First-principles data

Q: What does SCAN+rVV10 give for AlCu₂Rh (P4mm)?
A: The volume is 12.3 Å³/atom.

Task: estimate the PET-MAD-S 1.6 (machine-learned potential) result for HgCdCs₂Sb₂ (P6̄m2).
Answer: elastic constant C44 10.34 GPa, Poisson's ratio (Hill average) 0.221, longitudinal speed of sound in a polycrystal 2.726 km/s, transverse speed of sound in a polycrystal 1.631 km/s and elastic Debye temperature 155.9 K

Q: What does HSE06+D3(BJ) give for Zr₂TiSe₃S₃ (P1)?
A: The formation energy is -1.60 eV/atom.

Task: estimate the LDA result for Ga₃Ca₄LiN₆ (Im3̄m).
Answer: lowest optical phonon at the zone centre (negative if imaginary) -141.3 cm⁻¹

Q: What does PBEsol give for CuNiTi (I4mm)?
A: The density of states within about 0.2 eV of the Fermi level is 0.473 states/eV per atom, the mean Fermi velocity is 3.534 10⁵ m/s, the Drude plasma energy (mean over directions) is 3.872 eV, the Drude plasma energy (in the basal plane) is 4.109 eV, the Drude plasma energy (along c) is 3.346 eV and the resistivity times mean free path, ρλ (mean over directions) is 13.36 10⁻¹⁶ Ω m².

Task: estimate the PET-OMat-S (machine-learned potential) result for AuAg₂Pd₉ (P3̄m1).
Answer: transverse speed of sound in a polycrystal 1.931 km/s and elastic Debye temperature 257.8 K

Task: estimate the PBEsol result for NiIrYP₂ (I4̄m2).
Answer: volume 14.7 Å³/atom

Q: What does HSE06 give for TaVGe (P-62m) (remark: doubtful: it includes the strain energy of another functional's geometry)?
A: The energy relative to the P4/nmm structure is -46.87 meV/atom.

Q: What does HSE06 give for Tl3NbS4 (I-43m)?
A: The calculated band gap is 3.20 eV.
In experiments on it, the optical gap is 2.5 eV (optical transmittance edge).

Q: What does PBEsol give for BiK₂CsO₄ (I4̄2m) (at 5 GPa)?
A: The static dielectric constant is 9.2.

Q: What does r2SCAN give for ZnCa₂O₃ (C2/m)?
A: The volume is 12.3 Å³/atom.

Q: What does PBEsol give for HfScLaBaO₆ (R3) (remark: doubtful: the cell and its end members may not have kept one structure)?
A: The energy of mixing from BaLa2HfO6 and BaSc2HfO6 in the R3 structure is -10.45 meV/atom.

Q: What does GFN1-xTB (tight binding) give for wurtzite BeSe (+3% biaxial strain in the (11-20) plane)?
A: The volume is 17.9 Å³/atom.

Task: estimate the r2SCAN result for Sc3InGa2N6 (P3m1).
Answer: density 5.992 g/cm³, mean distance to the nearest neighbour 2.204 Å, lattice constant a 3.145 Å, lattice constant c 15.31 Å and mean distance from the Ga site to its 6 nearest neighbours 2.169 Å

Task: estimate the HSE06 result for Ba₄SbICl₄ (Cm).
Answer: calculated smallest direct gap 2.287 eV

Task: estimate the PBEsol result for Co₃Rh₃MoTi (P4̄m2).
Answer: bulk modulus 269 GPa

Q: What does r2SCAN give for AlSc₃O (Cmmm)?
A: The volume is 17.0 Å³/atom.

Task: estimate the optB88-vdW result for LiYRhSb (F-43m).
Answer: shear modulus (Hill average) 45.99 GPa, Young's modulus (Hill average) 119.1 GPa, elastic constant C11 137.1 GPa, elastic constant C12 76.88 GPa and elastic constant C44 61.06 GPa

Task: estimate the r2SCAN result for tetragonal HfSrO₃ (I4/mcm) (-0.75% biaxial strain in the (110) plane).
Answer: lattice constant a 5.733 Å, lattice constant c 8.232 Å, density 7.712 g/cm³, mean distance to the nearest neighbour 2.172 Å, shortest distance from O to its first shell of neighbours 2.058 Å and longest distance from O to its first shell of neighbours 2.084 Å
In the lab, unstrained HfSrO3 (orthorhombic perovskite, Pnma) shows a density of 7.6 g/cm³.

Task: estimate the PBEsol result for Ca₂BaBr₆ (P3̄1m) (+1.2% uniaxial strain along [0001]) (remark: without LO-TO splitting).
Answer: highest zone-center phonon frequency 212 cm-1

Task: estimate the PET-MAD-S 1.6+D3(BJ) (machine-learned potential) result for AsSeBr (P2₁/m).
Answer: shear modulus (Hill average) 9.32 GPa, Young's modulus (Hill average) 23.96 GPa and Poisson's ratio (Hill average) 0.286

Q: What does r2SCAN give for BiAuSr₂O₆ (C2/m) (+1.6% biaxial strain in the (010) plane)?
A: The longest distance from Bi to its first shell of neighbours is 2.162 Å and the strain normal to the (010) plane is -1.475 %.

Task: estimate the PET-OMat-S (machine-learned potential) result for VHf₄TaC₃ (P3m1).
Answer: volume 15.0 Å³/atom

Task: estimate the r2SCAN result for CaHOI (P6₃mc) (at 1.5 GPa).
Answer: volume 19.2 Å³/atom

Task: estimate the r2SCAN+D3(BJ) result for Mo₃HfS₆Te₂ (P3m1) (remark: without LO-TO splitting).
Answer: highest zone-center phonon frequency 437 cm-1

Task: estimate the PBEsol result for Zn₃Cd₂O₅ (Imm2).
Answer: formation energy -1.27 eV/atom

Q: What does HSE06 give for Al5NP4 (R3m)?
A: The calculated band gap is 1.38 eV.

Q: What does r2SCAN give for ZnNiLa₂ (Fm3̄m) (on the lattice of Y2NiZn)?
A: The density of states within about 0.2 eV of the Fermi level is 0.782 states/eV per atom, the mean Fermi velocity is 4.289 10⁵ m/s, the largest spin moment on one atom is 0.000 μB, the Drude plasma energy (mean over directions) is 5.583 eV and the resistivity times mean free path, ρλ (mean over directions) is 9.488 10⁻¹⁶ Ω m².

Task: estimate the r2SCAN result for FrInO2 (I-42d) (remark: without LO-TO splitting).
Answer: highest zone-center phonon frequency 687 cm-1

Task: estimate the PBEsol result for Hf2PdIn (P4/mmm).
Answer: formation energy -0.42 eV/atom

Q: What does r2SCAN give for NbLu₃O₇ (Cmcm)?
A: The formation energy is -3.56 eV/atom.

Q: What does HSE06 give for NiCoLa₂S₆ (R3̄)?
A: The calculated band gap is 0.00 eV.